DFT-r2SCAN run on wurtzite GaN (space group P63mc), interstitial Mg, charge +2 finished: 4th to 6th shortest Mg–Ga interatomic distance = 2.59 Å, bond-stretching force constant k between Mg and its 4th through 6th closest Ga atoms = 4.9 eV/Å²